Simulation summary

PET-OMat-S (machine-learned potential) gives LuC2 (C2/c) a volume of 13.0 Å³/atom.

r2SCAN meta-GGA gives cubic Cu₃PS₄ (No. 215) (remark: without LO-TO splitting) a top optical phonon of 437 cm-1. In the lab, Cu3PS4 (Pmn21) shows a highest zone-centre phonon of 539 cm⁻¹ (298 K, A' mode, IR and Raman).

r2SCAN meta-GGA predicts that hexagonal TiCoGe (No. 189) (ε_[0001] = +0.8%, uniaxial) has a density of states within about 0.2 eV of the Fermi level of 0.615 states/eV per atom, a spin polarisation near the Fermi level of 17.21 % and a largest spin moment on one atom of 0.541 μB.

SevenNet-l3i5 (machine-learned potential) gives HgPb3Se2Te2 (Cmmm) (+2.4% biaxial strain in the (010) plane) an energy relative to the unstrained cell of 11.46 meV/atom and a mean in-plane stress, positive in tension of 2.279 GPa.

HSE06 hybrid DFT gives tetragonal MnGaAl₂ (No. 139) (remark: doubtful) a volume of 16.0 Å³/atom.

DFT (PBEsol) predicts that trigonal Cd₃HfRh₈ (No. 156) has a volume of 15.8 Å³/atom.

MS-B86bl gives trigonal Nb₂Ti₃V₄ (No. 164) (+2% biaxial strain in (0001), no Poisson relaxation) a density of states within about 0.2 eV of the Fermi level of 1.214 states/eV per atom.

PET-MAD-S 1.6 (machine-learned potential) gives orthorhombic CuSbTe₂ (No. 65) a volume of 25.6 Å³/atom.